DFT results

Formula, System, Theory, Remark, Initial-state contribution to the O 1s binding energy shift from the average over O atoms in the defect-free film [eV], Initial-state oxygen 1s core-electron binding energy minus that of the same atom without the defect [eV]
low-density a-InGaZnO4 (ρ = 5.24 g/cm³), "O atom (bonded to 1 In and 3 Zn; 2.81 Å from the defect) at an O vacancy (charge +2; the missing O was bonded to 1 In, 1 Ga and 1 Zn; nearest metals In at 1.8 Å, Zn at 2.1 Å, Ga at 2.5 Å, Zn at 2.8 Å and Zn at 3.1 Å)", DFT (r2SCAN), "not checked against measurements; a learned potential made the glass; includes a lasting rearrangement of the glass; without the cell's charged background, about 0.2 eV higher per unit of positive charge; with the core hole its sign may differ", 0.27, 0.37